Calculated properties

At the r2SCAN-D4/SMD//B3LYP-D4 level, HCl attack on a Sc(OH)F(H2O)-OSc(OH)2(H2O) cluster representing Sc2O3 with Sc–O bond rupture in aqueous medium (via initial addition of the incoming ligand to the metal, 1 M etchant as a preformed complex, 3 added explicit waters) (remark: this method missed its lab check; the metal has fewer neighbors than in many solids, so may react far more easily than its film; the metal may hold too few waters; ωB97M-V's barriers on metals are below measured ones; forms with a further bridge, which can be much lower, were left out) shows a Gibbs energy barrier at 25 °C (largest rise from the reactants or any minimum reached first) of 46.8 kJ/mol and a log10 of the Eyring rate per bond in s⁻¹ (25 °C, 1 mol/L of preassociated etchant) of 4.6.
According to LC-ωPBE-D3(BJ)/SMD//B3LYP-D4, hydrolytic Si–N scission mediated by aqueous NH3 in a Si(NH2)2(OH)-NH2 cluster representing silicon nitride (adduct-free direct pathway, 1 M etchant, 3 added explicit waters) (remark: this method missed its lab check; ωB97M-V's Si-N barriers are far below those from measured etch rates) has a Gibbs energy barrier at 25 °C (largest rise from the reactants or any minimum reached first) of 58.1 kJ/mol and a log10 of the Eyring rate per bond in s⁻¹ (25 °C, 1 mol/L of etchant) of 2.6.
At the r2SCAN-D4/SMD//B3LYP-D4 level, SiF3–OSiH3 + H2O (aqueous Si–O cleavage assisted by HF, SiO2 cluster model) (plus 3 explicit H2O, etchant conc. 1 M, proceeding associatively on a path other than the lowest found) (remark: this method missed its lab check) shows a Gibbs energy barrier at 25 °C (largest rise from the reactants or any minimum reached first) of 42.4 kJ/mol.
At the PBE0-D3(BJ)/SMD//B3LYP-D4 level, H2O2-mediated Ga-N cleavage of cluster Ga(OH)F(H2O)-NHGa(OH)2(H2O) (modelling GaN) in aqueous solution, O-O bond kept (extra explicit waters: 3, etchant: 1 M, path: new group binds to the metal first) (remark: this method missed its lab check; the metal has fewer neighbors than in many solids, so may react far more easily than its film; the metal may hold too few waters; ωB97M-V's barriers on metals are below measured ones; forms with a further bridge, which can be much lower, were left out) shows a Gibbs energy barrier at 25 °C (largest rise from the reactants or any minimum reached first) of 75.0 kJ/mol and a log10 of the Eyring rate per bond in s⁻¹ (25 °C, 1 mol/L of etchant) of -0.3.
According to ωB97M-V/SMD//B3LYP-D4, Zr–O bond cleavage in Zr(OH)3-OZr(OH)3 (a cluster model of ZrO2) by HF2⁻ in aqueous solution (no additional explicit H2O molecules, 1 mol/L etchant, path in which the incoming group first binds to the metal) (remark: this method missed its lab check; the metal has fewer neighbors than in many solids, so may react far more easily than its film; the metal may hold too few waters; with so few waters the barrier may be far off; ωB97M-V's barriers on metals are below measured ones; forms with a further bridge, which can be much lower, were left out) has a Gibbs energy barrier at 25 °C (largest rise from the reactants or any minimum reached first) of 68.3 kJ/mol and a log10 of the Eyring rate per bond in s⁻¹ (25 °C, 1 mol/L of etchant) of 0.8.
At the PBE0-D3(BJ)/SMD//B3LYP-D4 level, the aqueous cleavage of the Si-N bond of Si(NHSiH3)(NH2)2-NH2 (a cluster model of silicon nitride) by HF2⁻ with NH4⁺ (3 further explicit waters, etchant at 1 mol/L, its parts already together, an alternative to the lowest path found, associative path) (remark: this method missed its lab check; ωB97M-V's Si-N barriers are far below those from measured etch rates) shows a Gibbs energy barrier at 25 °C (largest rise from the reactants or any minimum reached first) of 30.5 kJ/mol.
At the ωB97M-V/C-PCM//B3LYP-D4 level, Si–N bond cleavage by aqueous OH⁻ in the silicon nitride cluster model Si(OH)3-NHSiH3 (explicit solvation by 6 further H2O, 1 mol dm⁻³ etchant, by an associative mechanism) (remark: this method missed its lab check; ωB97M-V's Si-N barriers are far below those from measured etch rates) shows a Gibbs energy barrier at 25 °C (largest rise from the reactants or any minimum reached first) of 63.5 kJ/mol and a log10 of the Eyring rate per bond in s⁻¹ (25 °C, 1 mol/L of etchant) of 1.7.
At the ωB97M-V/SMD//B3LYP-D4 level, attack by two HF(aq) on the SiN_x model cluster SiH(OH)2-NHSiH3 with rupture of the Si–N bond (3 additional explicit water molecules, 1 M preassociated etchant, associative pathway) (remark: this method missed its lab check; ωB97M-V's Si-N barriers are far below those from measured etch rates) shows a Gibbs energy barrier at 25 °C (largest rise from the reactants or any minimum reached first) of 46.0 kJ/mol and a log10 of the Eyring rate per bond in s⁻¹ (25 °C, 1 mol/L of preassociated etchant) of 4.7.
According to ωB97M-V/C-PCM//B3LYP-D4, Si-N bond scission by aqueous HF in SiF3-NHSi(NH2)3 (a model cluster for Si3N4) (plus 3 explicit H2O, etchant conc. 1 M, proceeding associatively on a path other than the lowest found) (remark: this method missed its lab check; ωB97M-V's Si-N barriers are far below those from measured etch rates) has a Gibbs energy barrier at 25 °C (largest rise from the reactants or any minimum reached first) of 58.8 kJ/mol.
According to ωB97M-V/C-PCM//B3LYP-D4, the aqueous oxidation of the Si-H bond of Si(SiH3)F2-H (a cluster model of silicon) by ClO⁻ (3 further explicit waters, etchant at 1 mol/L, multistep oxidation) (remark: this method missed its lab check; only the oxidant's O transfer was searched, and its Cl transfer may be much faster) has a Gibbs energy barrier at 25 °C (largest rise from the reactants or any minimum reached first) of 56.1 kJ/mol and a log10 of the Eyring rate per bond in s⁻¹ (25 °C, 1 mol/L of etchant) of 3.0.
At the r2SCAN-D4/SMD//B3LYP-D4 level, water attack on cluster-modeled SiBN (SiF3-NHBH2) with Si-N bond rupture in aqueous solution (extra explicit H2O: 3, medium: pure water, path: associative, not the lowest found) (remark: this method missed its lab check; rough, as a constrained structure stands in for a saddle; a structure keeps a stray imaginary mode; ωB97M-V's Si-N barriers are far below those from measured etch rates) shows a Gibbs energy barrier at 25 °C (largest rise from the reactants or any minimum reached first) of 41.3 kJ/mol.
According to r2SCAN-D4/SMD//B3LYP-D4, the Si–H bond-breaking reaction of Si(SiH3)3–H, a cluster model for Si, with F⁻(aq) (no extra explicit H2O, [etchant] = 1 M, associative mechanism) (remark: this method missed its lab check; rough, as its top isn't a saddle; with so few waters the barrier may be far off) has a Gibbs energy barrier at 25 °C (largest rise from the reactants or any minimum reached first) of 99.0 kJ/mol and a log10 of the Eyring rate per bond in s⁻¹ (25 °C, 1 mol/L of etchant) of -4.5.
According to PBE0-D3(BJ)/SMD//B3LYP-D4, the aqueous cleavage of the Si-O bond of Si-OH at a corner of the cage Si4O6, whose other corners bear H (a cluster model of SiO2) by HF2⁻ (3 further explicit waters, etchant at 1 mol/L, an alternative to the lowest path found, associative path) (remark: this method missed its lab check) has a Gibbs energy barrier at 25 °C (largest rise from the reactants or any minimum reached first) of 44.1 kJ/mol.
At the DLPNO-CCSD(T)/CBS//B3LYP-D4 plus ωB97M-V/SMD solvation level, the reaction Si(OH)3-SiH2SiH3 + OH⁻ (Si-Si cleavage, aqueous, Si cluster model) (explicit solvation by 3 further H2O, 1 mol dm⁻³ etchant, by an associative mechanism) (remark: this method missed its lab check) shows a Gibbs energy barrier at 25 °C (largest rise from the reactants or any minimum reached first) of 53.4 kJ/mol and a log10 of the Eyring rate per bond in s⁻¹ (25 °C, 1 mol/L of etchant) of 3.4.
At the r2SCAN-D4/SMD//B3LYP-D4 level, the oxidative attack of peracetic acid on the Si–Ge bond of Si(GeH3)(OH)F–GeH3 (a cluster mimicking SiGe) in aqueous medium (multistep oxidation in 1 M etchant with 3 extra explicit solvent waters) (remark: this method missed its lab check; ωB97M-V's barriers for Ge and SiGe are far above those from measured etch rates) shows a Gibbs energy barrier at 25 °C (largest rise from the reactants or any minimum reached first) of 35.2 kJ/mol and a log10 of the Eyring rate per bond in s⁻¹ (25 °C, 1 mol/L of etchant) of 6.6.
At the DLPNO-CCSD(T)/CBS//B3LYP-D4 plus ωB97M-V/SMD solvation level, Ge–Si bond cleavage in GeH2(SiH3)-SiH3 (a cluster model of SiGe) by HF2⁻ in aqueous solution (+1 explicit H2O, [etchant] = 1 M, direct attack, no adduct formed) (remark: this method missed its lab check; with so few waters the barrier may be far off; ωB97M-V's barriers for Ge and SiGe are far above those from measured etch rates) shows a Gibbs energy barrier at 25 °C (largest rise from the reactants or any minimum reached first) of 172.3 kJ/mol and a log10 of the Eyring rate per bond in s⁻¹ (25 °C, 1 mol/L of etchant) of -17.4.
At the ωB97M-V/C-PCM//B3LYP-D4 level, the aqueous cleavage of the Si-O bond of Si(OH)3-OH by HF2⁻ (6 further explicit waters, etchant at 1 mol/L, associative path) (remark: this method missed its lab check) shows a Gibbs energy barrier at 25 °C (largest rise from the reactants or any minimum reached first) of 54.1 kJ/mol and a log10 of the Eyring rate per bond in s⁻¹ (25 °C, 1 mol/L of etchant) of 3.3.
At the ωB97M-V/SMD//B3LYP-D4 level, GeH3–SiH3 + H3O⁺(aq) (Ge–Si acid hydrolysis, SiGe cluster model) (dissociative (D) path, alternative to the lowest located, +3 explicit H2O, 1 M etchant) (remark: this method missed its lab check; rough, as a constrained structure stands in for a saddle; ωB97M-V's barriers for Ge and SiGe are far above those from measured etch rates) shows a Gibbs energy barrier at 25 °C (largest rise from the reactants or any minimum reached first) of 208.8 kJ/mol.
At the r2SCAN-D4/SMD//B3LYP-D4 level, the oxidation of the Si–C bond in low-k OSG (modeled as a Si(OSiH3)2(OH)-CH3 cluster) by H2O2 in water (multistep oxidation in 1 M etchant with 3 extra explicit solvent waters) (remark: this method missed its lab check) shows a Gibbs energy barrier at 25 °C (largest rise from the reactants or any minimum reached first) of 123.7 kJ/mol and a log10 of the Eyring rate per bond in s⁻¹ (25 °C, 1 mol/L of etchant) of -8.9.
According to r2SCAN-D4/SMD//B3LYP-D4, the scission of the germanium–oxygen bond in Ge(OH)3-OSiH3 (a molecular model for the oxide of SiGe) by HF in water (explicit solvation by 2 further H2O, 1 mol dm⁻³ etchant, by an associative mechanism) (remark: this method missed its lab check) has a Gibbs energy barrier at 25 °C (largest rise from the reactants or any minimum reached first) of 24.8 kJ/mol and a log10 of the Eyring rate per bond in s⁻¹ (25 °C, 1 mol/L of etchant) of 8.4.
At the LC-ωPBE-D3(BJ)/SMD//B3LYP-D4 level, Ge–Si bond oxidation by aqueous H2O2/HCl in the Ge(SiH3)2(OH)-SiH3 cluster model of SiGe (3 extra explicit water molecules, etchant 1 M with components pre-complexed, non-lowest alternative, multi-step oxidation) (remark: this method missed its lab check; ωB97M-V's barriers for Ge and SiGe are far above those from measured etch rates) shows a Gibbs energy barrier at 25 °C (largest rise from the reactants or any minimum reached first) of 114.2 kJ/mol.
At the ωB97M-V/SMD//B3LYP-D4 level, water attack on cluster-modeled SnO2 (SnF3-OSn(OH)3) with Sn-O bond rupture in aqueous solution (microsolvated by 3 additional waters, hydrolysis in pure water) (remark: this method missed its lab check; the metal has fewer neighbors than in many solids, so may react far more easily than its film; the metal may hold too few waters; ωB97M-V's barriers on metals are below measured ones; forms with a further bridge, which can be much lower, were left out) shows a Gibbs energy barrier at 25 °C (largest rise from the reactants or any minimum reached first) of 64.8 kJ/mol and a log10 of the Eyring rate per bond in s⁻¹ (25 °C, in pure water) of 1.4.
At the PBE0-D3(BJ)/SMD//B3LYP-D4 level, the aqueous cleavage of the Ge-O bond of Ge(OH)3-OSiH3 (a cluster model of SiGe's oxide) by oxalic acid (explicit solvation by 3 further H2O, 1 mol dm⁻³ etchant, by an associative mechanism) (remark: this method missed its lab check) shows a Gibbs energy barrier at 25 °C (largest rise from the reactants or any minimum reached first) of 52.2 kJ/mol and a log10 of the Eyring rate per bond in s⁻¹ (25 °C, 1 mol/L of etchant) of 3.7.
According to ωB97M-V/SMD//B3LYP-D4, the reaction Si(SiH3)2(OH)-SiH3 + OH⁻ (Si-Si cleavage, aqueous, Si cluster model) (explicit solvation by 2 further H2O, 1 mol dm⁻³ etchant, by an associative mechanism) (remark: this method missed its lab check) has a Gibbs energy barrier at 25 °C (largest rise from the reactants or any minimum reached first) of 54.5 kJ/mol, a log10 of the Eyring rate per bond in s⁻¹ (25 °C, 1 mol/L of etchant) of 3.2 and a log10 of the second-order Eyring rate constant per bond in L mol⁻¹ s⁻¹ (25 °C, dilute limit) of 8.4.
According to r2SCAN-D4/SMD//B3LYP-D4, the aqueous cleavage of the Ge-Si bond of GeH2-Si on an edge of a ten-atom cage cut from silicon and capped with H, as on a (100) face, with Si elsewhere (a cluster model of SiGe) by water (competing direct path, no adduct formed, not the lowest path found, 3 extra explicit waters, pure water) (remark: this method missed its lab check; ωB97M-V's barriers for Ge and SiGe are far above those from measured etch rates) has a Gibbs energy barrier at 25 °C (largest rise from the reactants or any minimum reached first) of 182.8 kJ/mol.
At the r2SCAN-D4/SMD//B3LYP-D4 level, W–O bond cleavage in WO2(OH)-OWO2OH (a cluster model of WO3) by HF2⁻ in aqueous solution (1 additional explicit water molecule(s), 1 M etchant, pathway starting with coordination of the new group to the metal) (remark: this method missed its lab check; the metal has fewer neighbors than in many solids, so may react far more easily than its film; the metal may hold too few waters; with so few waters the barrier may be far off; ωB97M-V's barriers on metals are below measured ones; forms with a further bridge, which can be much lower, were left out) shows a Gibbs energy barrier at 25 °C (largest rise from the reactants or any minimum reached first) of 32.3 kJ/mol and a log10 of the Eyring rate per bond in s⁻¹ (25 °C, 1 mol/L of etchant) of 7.1.
According to r2SCAN-D4/SMD//B3LYP-D4, the aqueous cleavage of the Si-Si bond of Si(OH)3-Si(GeH3)3 (a cluster model of SiGe) by OH⁻ (3 further explicit waters, etchant at 1 mol/L, associative path) (remark: this method missed its lab check) has a Gibbs energy barrier at 25 °C (largest rise from the reactants or any minimum reached first) of 58.6 kJ/mol and a log10 of the Eyring rate per bond in s⁻¹ (25 °C, 1 mol/L of etchant) of 2.5.
According to ωB97M-V/C-PCM//B3LYP-D4, the B-O bond-breaking reaction in wet etching of borosilicate glass (modeled as a B(OH)2-OSi(OH)3 cluster) by aqueous HF2⁻ (explicit solvation by 4 further H2O, 1 mol dm⁻³ etchant, by an associative mechanism) (remark: this method missed its lab check) has a Gibbs energy barrier at 25 °C (largest rise from the reactants or any minimum reached first) of 40.2 kJ/mol and a log10 of the Eyring rate per bond in s⁻¹ (25 °C, 1 mol/L of etchant) of 5.8.
According to r2SCAN-D4/SMD//B3LYP-D4, the aqueous oxidation of the Si-Si bond of SiH(OH)2-SiH3 (a cluster model of silicon) by ClO⁻ (3 further explicit waters, etchant at 1 mol/L, multistep oxidation) (remark: this method missed its lab check; only the oxidant's O transfer was searched, and its Cl transfer may be much faster) has a Gibbs energy barrier at 25 °C (largest rise from the reactants or any minimum reached first) of 30.3 kJ/mol and a log10 of the Eyring rate per bond in s⁻¹ (25 °C, 1 mol/L of etchant) of 7.5.
At the ωB97M-V/C-PCM//B3LYP-D4 level, aqueous-phase scission of the silicon–oxygen bond in Si(OSiH3)(OH)2-OSiH3 (a molecular model for SiO2) by the F⁻ ion (explicit solvation by 4 further H2O, 1 mol dm⁻³ etchant, by an associative mechanism) (remark: this method missed its lab check) shows a Gibbs energy barrier at 25 °C (largest rise from the reactants or any minimum reached first) of 55.1 kJ/mol and a log10 of the Eyring rate per bond in s⁻¹ (25 °C, 1 mol/L of etchant) of 3.1.
At the PBE0-D3(BJ)/SMD//B3LYP-D4 level, SiF3–N(CH3)SiH3 + H3O⁺(aq) (Si–N acid hydrolysis, SiCN cluster model) (plus 3 explicit H2O, etchant conc. 1 M, proceeding associatively on a path other than the lowest found) (remark: this method missed its lab check; rough, as a constrained structure stands in for a saddle; ωB97M-V's Si-N barriers are far below those from measured etch rates) shows a Gibbs energy barrier at 25 °C (largest rise from the reactants or any minimum reached first) of 60.2 kJ/mol.
At the DLPNO-CCSD(T)/CBS//B3LYP-D4 plus ωB97M-V/SMD solvation level, Si-N bond scission by aqueous H3PO4 in Si(NH2)2(OH)-NHSiH3 (a model cluster for Si3N4) (plus 3 explicit H2O, etchant conc. 1 M, proceeding associatively on a path other than the lowest found) (remark: this method missed its lab check; ωB97M-V's Si-N barriers are far below those from measured etch rates) shows a Gibbs energy barrier at 25 °C (largest rise from the reactants or any minimum reached first) of 61.5 kJ/mol.